Calculated properties

Fe2Rh5Pt [I4/mmm]; GGA-PBEsol; atomic volume: 13.5 Å^3/atom
ordered CsHgBrI1.5Cl0.5 [Pm]; SOGGA (remark: doubtful); hole effective mass m_h* harmonically averaged over directions: 2.044 m_0
Ba4O3 [R-3m]; optB88-vdW; electronic density of states near the Fermi level (within about 0.2 eV): 0.364 states/eV per atom
Ta2Nb3 [I4/mmm]; HSE; elastic tensor component C33: 276.4 GPa; elastic tensor component C44: 33.51 GPa; Poisson's ratio ν_H in the Hill approximation: 0.389; longitudinal sound velocity v_l (polycrystalline): 4.598 km s⁻¹; aggregate shear-wave velocity V_S: 1.962 km s⁻¹; Debye temperature (elastic): 252.3 K [observed: Nb0.6Ta0.4 (alloy, Im-3m): Debye temperature 260 K]